{"formula": "BaPbTi2O6", "sg": "Amm2", "xc": "AM05", "formation energy [eV per atom]": -2.84}
{"formula": "yttrium orthoniobate", "sg": "P-4m2", "xc": "GGA-PBE", "remark": "doubtful: it includes the strain energy of another functional's geometry", "formation energy [eV per atom]": -2.95}
{"formula": "AuHgPbAs2", "sg": "Cm", "xc": "PET-MAD-S 1.6 (machine-learned potential)", "formation energy [eV per atom]": 0.02}
{"formula": "LaPd", "sg": "Cmcm", "experiment": "formation enthalpy = -150 kJ/mol (298 K, high temperature calorimetry)", "xc": "r²SCAN", "remark": "doubtful: it includes the strain energy of another functional's geometry", "formation energy [eV per atom]": -0.85}
{"formula": "MnLi3", "sg": "P4/mmm", "xc": "vdW-DF2", "remark": "doubtful: it includes the strain energy of another functional's geometry", "formation energy [eV per atom]": 0.17}
{"formula": "GdSm3Co14C6", "sg": "P6/mmm", "xc": "PBE+U", "formation energy [eV per atom]": -0.07}
{"formula": "Fe4N", "sg": "Pm-3m", "experiment": "formation enthalpy = -2.55 kcal/mol, or -0.0221 eV/atom (298 K)", "xc": "MACE-MPA-0 (machine-learned potential)", "formation energy [eV per atom]": -0.06}
{"formula": "RhCoAl2", "sg": "P4/mmm", "xc": "PET-OMat-S (machine-learned potential)", "formation energy [eV per atom]": -0.81}
{"formula": "HfWO5", "sg": "I4mm", "xc": "DFT-LDA", "remark": "doubtful: it includes the strain energy of another functional's geometry", "formation energy [eV per atom]": -2.88}
{"formula": "GaBSF4", "sg": "F-43m", "xc": "GGA-PBEsol", "formation energy [eV per atom]": -1.69}
{"formula": "TaNbCo6", "sg": "P4/mmm", "xc": "DFT-LDA", "formation energy [eV per atom]": -0.31}
{"formula": "LaLuTi2O6", "sg": "I-42m", "xc": "r²SCAN", "formation energy [eV per atom]": -3.39}
{"formula": "ZrVW", "sg": "Imma", "xc": "PET-OMat-S (machine-learned potential)", "formation energy [eV per atom]": -0.08}
{"formula": "CuGeO2", "sg": "P4/nmm", "xc": "r²SCAN+rVV10", "remark": "doubtful: it includes the strain energy of another functional's geometry", "formation energy [eV per atom]": -0.80}
{"formula": "ScInC3N6", "sg": "R3c", "xc": "GGA-PBEsol", "formation energy [eV per atom]": -0.37}
{"formula": "Hf2S3Se", "sg": "P3m1", "xc": "PET-OMat-S (machine-learned potential)", "remark": "doubtful: it includes the strain energy of another functional's geometry", "formation energy [eV per atom]": -1.51}
{"formula": "SnSi5C3Ge3", "sg": "P3m1", "xc": "PET-OMAD-S (machine-learned potential)", "formation energy [eV per atom]": 0.34}
{"formula": "HfNiSi2", "sg": "Pmn21", "xc": "rSCAN", "remark": "doubtful: it includes the strain energy of another functional's geometry", "formation energy [eV per atom]": -0.55}
{"formula": "CdSnO2", "sg": "P4mm", "xc": "PBE+D3(BJ)", "formation energy [eV per atom]": -1.01}
{"formula": "Fe2Co3Pt7Ni2", "sg": "P4mm", "xc": "PW91", "remark": "doubtful: it includes the strain energy of another functional's geometry", "formation energy [eV per atom]": -0.10}
{"formula": "Sc2InAlO6", "sg": "R3", "case": "R3 site ordering, fraction of unlike pairs = 46%", "xc": "GGA-PBE", "formation energy [eV per atom]": -2.85}
{"formula": "TaGeSi", "sg": "I4mm", "xc": "PET-OMat-S (machine-learned potential)", "formation energy [eV per atom]": -0.26}
{"formula": "AuAlBr4", "sg": "Cmmm", "xc": "PBE+D3(BJ)", "formation energy [eV per atom]": -0.76}
{"formula": "LaPb2TaO6", "sg": "C2/m", "xc": "r²SCAN", "formation energy [eV per atom]": -2.56}